Simulation summary

2,2,6,6-tetramethyl-3,5-heptanedione (enol) adsorbed on Si(100)-(2×1), with one H on each dimer atom (coverage 0.42 per nm², reacted: C11H21O2 (with H from the surface, on Si)) was studied in rev-vdW-DF2//r²SCAN+rVV10 (remark: not checked against measurements; other products may be lower), where its adsorption energy with surface reaction, referenced to the gas-phase molecule (exothermic negative) equals -1.19 eV.

XeF$_{2}$ adsorbed on low-cristobalite SiO$_{2}$(101) with a surface Si–CH$_{3}$ density of 4.9 nm⁻² (coverage 0.61 per nm², reacted: split into XeCH3F (with CH3 from the surface, unbound) and F (on Si), 1 Xe-F bond opened) was studied in ωB97M-V//r²SCAN+rVV10 (remark: not checked against measurements; other products may be lower), where its adsorption energy with surface reaction, referenced to the gas-phase molecule (exothermic negative) equals -2.13 eV.

Within HSE06-D3//r²SCAN+rVV10, XeF2 adsorbed on chlorinated monoclinic HfO2(-111), with 2.3 terminal Cl and 6.9 bridging Cl per nm² (coverage 0.76 per nm², reacted: split into Xe (unbound) and 2 × F (on Hf), 2 Xe-F bonds opened) (remark: not checked against measurements; other products may be lower) is found to have an adsorption energy with surface reaction, referenced to the gas-phase molecule (exothermic negative) of -3.32 eV.

ZnMe2 adsorbed on bare α-Al2O3(0001) (coverage 0.73 per nm², reacted: split into ZnCH3 (on O) and CH3 (on Al), 1 Zn-C bond opened) was studied in HSE06-D3//r²SCAN+rVV10 (remark: not checked against measurements; other products may be lower), where its adsorption energy with surface reaction, referenced to the gas-phase molecule (exothermic negative) equals -2.26 eV.